When RbNaPtS₂ [No. 36] is calculated with r2SCAN, the heat of formation is -1.03 eV per atom. When Ni₂IrSn₄ [No. 12] is calculated with r2SCAN, the heat of formation is -0.20 eV per atom.